Simulation summary

| formula | functional | Si 2p binding energy shift of the right atom [eV] |
|---|---|---|
| HO–Si(O)–Si–Br dimers | VASP (PBE, half hole) | 0.59 |
| dimer-reconstructed NC–Si(O)–O–Si–OH surface | VASP (PBE, half hole) | 1.60 |
| H3CO–Si(NH)–Si–CH3 dimers at +1% strain | VASP (PBE, half hole) | 0.11 |
| Cl–Si(O)(O)–O–Si–Cl dimer structure strained to −0.5% | r2SCAN ΔSCF with a full core hole | 1.69 |
| mixed FSi–SiCl dimer structure (ε = +1%) | r2SCAN ΔSCF with a full core hole | 0.73 |
| Si(NH)–NH–Si dimer terminated with fluorine at both ends under +0.5% strain | VASP (PBE, initial state) | 0.89 |
| surface made up of H$_{2}$N–Si–S–Si–Br dimer units | VASP (PBE, initial state) | 1.18 |
| Cl–Si–O–Si–Cl dimers | VASP (PBE, initial state) | 0.91 |
| dimerized surface with H–Si–Si(O)(O)–CH$_{3}$ units at −0.5 percent applied strain | Quantum ESPRESSO (PBE, equivalent core) | 2.63 |
| H–Si–S–Si–CH3 dimers at +0.5% strain | VASP (PBE, half hole) | 0.86 |
| H2N–Si–CH2–Si–H dimers | VASP (PBE, half hole) | 0.58 |
| NC-Si-Si-Cl surface dimer (ε = +1%) | Quantum ESPRESSO (PBE, equivalent core) | 0.70 |